First-principles data

trigonal lanthanum copper selenide LaCuSe2 (space group P3m1); DFT (r2SCAN); calculated band gap: 1.6 eV
orthorhombic magnesium indium oxide Mg2In2O5 (space group Cmcm); hybrid DFT (HSE06); calculated band gap: 3.5 eV
ZnAlON (space group P3m1); DFT (r2SCAN); calculated band gap: 2.8 eV
orthorhombic Sc3ZrC3O (space group Pmmm); DFT (r2SCAN); calculated band gap: 0.0 eV